Compound, Symmetry, Case, Theory, Result
hexagonal GeC, No. 194, initial structure: NiAs type, r2SCAN+D3(BJ), density of states N(E) averaged over approximately EF ± 0.2 eV 0.220 states/eV per atom; mean carrier speed at the Fermi energy 6.801 10⁵ m/s; energy relative to the P63/mmc phase 521.6 meV atom⁻¹
δ-TaN, -, -, PET-OMat-S (machine-learned potential), largest normal-mode wavenumber at the simulation cell's Brillouin-zone center 410.1 1/cm
HfVS4, P21/m, -, LDA (VWN), total magnetic moment per atom 0.17 μ_B/atom
hexagonal WO3, No. 191, +1.6% uniaxial deformation along [0001], PBEsol, mean transverse strain ε_trans -0.103 %
orthorhombic MnPdNi2, No. 47, -, PET-OMat-S (machine-learned potential), E_f -0.06 eV per atom
AlGaN2, R-3m, -, B3LYP, theoretical VBM–CBM gap 4.03 eV
SiIn, I-4m2, -, LDA, cell volume per atom 20.3 Å3/atom
tetragonal Ta4Ag, No. 139, -, PBEsol, theoretical VBM–CBM gap 0.00 eV
monoclinic Ga2GeSiO7, No. 8, -, r²SCAN, theoretical VBM–CBM gap 3.57 eV
cubic LaPtSb, No. 216, -, PBEsol, "ν_VRH 0.347; isotropic aggregate VP 3.792 km s⁻¹; speed of sound (shear waves, polycrystal) 1.836 km s⁻¹; ΘD (elastic) 208.0 K"
rhombohedral Sc2Ga2AlN5, No. 160, -, PBEsol, E_f -1.14 eV per atom
tetragonal W6RhPt, No. 123, -, PET-MAD-S 1.6 (machine-learned potential), cell volume per atom 15.4 Å3/atom